Computed values

HSE06 gives a (1 0 0)-oriented SrCuZn<sub>3</sub> surface (Cmcm, No. 63) (slab thickness = 6.0 Å) a density of states within about 0.2 eV of the Fermi level of 0.392 states/eV per atom.